Calculated properties

## La5ZnPb3 (space group P63/mcm), (10-10) surface
DFT-r2SCAN results
E_vac − E_F: 3.60 eV

## orthorhombic K2Ni3Se4 (space group Fddd)
r2SCAN+rVV10 results
atomic volume: 22.5 Å³ per atom

## Na3LiWO5 (space group P-1)
TASK results
calculated TASK lowest direct band gap minus fundamental band gap: 0.00 eV

## trigonal Sc3PtCu2 (space group P-3m1)
the Boltzmann equation for a metal (r2SCAN, scaled by Ziman's formula, with PBEsol's spin-orbit correction) results
ρ_ph(77 K) from Ziman's formula (r2SCAN, with any SOC correction): 8.76 μΩ·cm

## monoclinic NbSe2I2 (space group C2/m)
Boltzmann equation in r2SCAN+rVV10 results
proportion of κ_L due to wave-like phonon tunnelling at 300 K (Boltzmann equation, r2SCAN): 2.76 %
κ_L,max/κ_L,min at 300 K (r2SCAN, BTE): 6.03
lattice thermal conductivity along the least conductive direction at 300 K (BTE, r2SCAN): 0.68 W/mK
average phonon linewidth-to-frequency ratio at 300 K from the Boltzmann transport equation with r2SCAN: 1.55 %
isotropic average of the lattice thermal conductivity tensor at 300 K (Boltzmann transport, r2SCAN meta-GGA): 2.62 W/mK

## tetragonal BaCaCu2O4 (space group P4/mmm)
r2SCAN+U results
magnetic moment per atom: 0.00 μ_B/atom

## triclinic Li2Mg2Ge5O13 (space group P-1)
DD-r2SCANH with spin-orbit coupling results
offset of the lowest direct gap above the band gap computed with DD-r²SCANH: 0.08 eV

## monoclinic Bi5Ti2O12 (space group C2/m)
DFT-r2SCAN results
formation energy per atom: -1.87 eV atom⁻¹